Simulation summary

With HSE06, we obtain for HfO₂ containing an isolated niobium atom at chemical potential Δμ(O) = −4.3 eV an ionic relaxation energy for the first excess electron of 0.888 eV, an optical trap depth E_opt for the first electron of 2.95 eV and an E_b of 0.000 eV.